With PBE, we obtain for CaHfO2S (space group P4/mmm, #123) (P = 3 GPa) a polycrystalline shear modulus in the Voigt-Reuss-Hill approximation of 70.00 GPa, an E_Hill of 178.2 GPa, a stiffness matrix element C11 of 357.6 GPa, a stiffness matrix element C12 of 82.75 GPa and a stiffness matrix element C13 of 37.49 GPa.